First-principles data

HISS predicts that the (10-10) face of Au3InMg4 (R-3m, #166) (6.8 Å thick film) (remark: doubtful: the cells may differ in a second way, such as a distortion that only some of them made, so their differences needn't come from the stated change) has a workfunction of 3.94 eV.